DFT results

Task: estimate the r2SCAN molecular dynamics result for one impact of a neutral 25 eV N atom on clean Si(100) surface with the p(2×2) buckled-dimer reconstruction (normal impact, in-plane distance from the aim point 1.79 Å for outermost-layer Si and 0.84 Å for Si at depth 1.4 Å, sample at 0 K, depths referenced to the topmost host atom, negative outward) (remark: one trajectory, not a mean).
Answer: kinetic energy (KE) of the substrate atoms at a simulation time of 20.1 fs 2.43 eV, kinetic energy (KE) of the substrate atoms at a simulation time of 20.7 fs 4.08 eV, kinetic energy (KE) of the substrate atoms at a simulation time of 37.9 fs 8.15 eV, kinetic energy (KE) of the substrate atoms at a simulation time of 80 fs 9.30 eV, kinetic energy (KE) of the substrate atoms at a simulation time of 183.1 fs 8.44 eV and kinetic energy (KE) of the substrate atoms at a simulation time of 318.1 fs 8.41 eV